Ba$_2$HfTaO$_6$ (space group Fm$\bar{3}$m), Rb$_{\mathrm{Ba}}$ defect, 1/8 substitution by HSE06 => density of electronic states g(E) within roughly 0.4 eV on either side of the Fermi level 0.152 states/eV per atom
VMnRuZn (space group F$\bar{4}$3m) by PBEsol (remark: doubtful) => cell volume per atom 12.6 Å³ per atom
ScFe$_{12}$ (space group Immm), neutral v$_{\mathrm{Fe}}$ defect (site 2 of 3), supercell of 26 atoms, under iron-rich conditions by PET-OMat-S (machine-learned potential) => defect formation energy 1.88 eV
Ta2W2S7Te (space group P3m1), V substituting for W (next to 3 S and 3 Te), 1 in 8 by HSE06+D3(BJ) (remark: doubtful: the cells may differ in a second way, such as a distortion that only some of them made, so their differences needn't come from the stated change) => density of electronic states g(E) within roughly 0.4 eV on either side of the Fermi level 0.340 states/eV per atom
Hf$_2$Ta$_3$NbW$_2$Si$_4$ (space group Pm) by PET-OMAD-S (machine-learned potential) => shear sound speed (polycrystalline) 2.623 km s⁻¹, Debye temperature from elastic constants 346.4 K
Fe2CoGa (space group P4/mmm), Si substituting for Ga, 1 in 8 by PET-OMat-S (machine-learned potential) => ΔE$_{sub}$ -0.58 eV
KBrF$_6$ (potassium hexafluorobromate) (space group R$\bar{3}$m), (11$\bar{2}$0)-oriented surface, slab thickness = 3.8 Å by optPBE-vdW (remark: doubtful: it includes the strain energy of another functional's geometry) => γ$_{surf}$ 0.20 J/m2
K2Pb2Ge2O7 (space group P-3), (10-10) surface, 10.0 Å film by LDA => ionization energy 4.95 eV
ordered Ga$_{0.875}$Al$_{0.125}$P (space group Pm), neutral v$_{\mathrm{P}}$ defect (site 3 of 6), simulation box of 32 atoms by HSE06 => theoretical width of the largest electronic gap close to E$_F$ 1.283 eV, theoretical HOMO-LUMO energy gap ΔE$_{HL}$ 0.000 eV
AuAlS$_2$(010) slab (space group P2/c), slab thickness = 10.6 Å by mTASK => theoretical min. direct gap 2.729 eV
MgBiO$_3$ (space group R3) by SCAN+rVV10 (remark: doubtful: it includes the strain energy of another functional's geometry) => ΔE$_f$ -1.81 eV/atom
Cs$_5$CuAs$_2$ (space group R$\bar{3}$m) by HSE06 => average electron effective mass 0.22 m0
PtS (platinum(II) sulfide) (space group P4$_2$/mmc), +1.5% biaxial strain in the (001) plane by PBE0 => theoretical width of the largest electronic gap close to E$_F$ 2.428 eV, theoretical HOMO-LUMO energy gap ΔE$_{HL}$ 2.428 eV; vs experiment: unstrained PtS (P42/mmc): band gap 0.64 eV (thermal gap)
Ca$_3$RhGa$_3$Ge$_2$ (space group P$\bar{6}$2m) by BEEF-vdW (remark: doubtful: it includes the strain energy of another functional's geometry) => ΔE$_f$ -0.57 eV/atom
SrPtAl2 (space group R-3m), (11-20) surface, 4.3 Å film by r²SCAN => density of electronic states g(E) within roughly 0.2 eV on either side of the Fermi level 0.601 states/eV per atom
NiSeO$_3$ (nickel selenite) (space group Pnma), (100)-oriented surface, slab thickness = 11.7 Å by BEEF-vdW (remark: not the ground state) => EA 6.45 eV